DFT results

Al$_{6}$(BO$_{3}$)$_{5}$F$_{3}$ (space group P6$_{3}$/m), CB electrons | HSE06 + SOC | Seebeck coefficient S at T = 300 K and doping concentration 1e+21 cm⁻³: -12 uV/K
ordered Sn$_{0.5}$Ge$_{0.5}$Te (space group Pnma), p-type carriers | HSE06 + SOC | Seebeck coefficient S at T = 300 K and doping concentration 1e+18 cm⁻³: 505 uV/K | Seebeck coefficient S at T = 300 K and doping concentration 1e+19 cm⁻³: 307 uV/K | Seebeck coefficient S at T = 300 K and doping concentration 1e+20 cm⁻³: 123 uV/K | Seebeck coefficient S at T = 300 K and doping concentration 1e+21 cm⁻³: 38 uV/K